monoclinic HfO2, pair made of indium on the hafnium site and niobium on the hafnium site, charge +1, spin 1/2, about C1 symmetry, nucleus: O with 3 Hf at 2.04 to 2.19 Å, 2.71 Å from the atom with the most spin
functional: r²SCAN on HSE06 geometries
remark: in a test radical the isotropic part was over 25% off the all-electron value
¹⁷O hyperfine coupling (A_xx + A_yy + A_zz)/3: -14.0 MHz
¹⁷O anisotropic HFCC A_aniso (A∥ = A_iso + 2A_aniso): -13.0 MHz